Simulation summary

- C19H16O3 [P-1]: r2SCAN+rVV10 C 2p orbital occupancy per atom 2.8, barycentre of the filled part of the C 2p band referenced to the valence band edge Ev -4.76 eV, H 1s orbital occupancy per atom 0.7, barycentre of the filled part of the H 1s band referenced to the valence band edge Ev -5.37 eV, O 2p orbital occupancy per atom 4.5, barycentre of the filled part of the O 2p band referenced to the valence band edge Ev -3.75 eV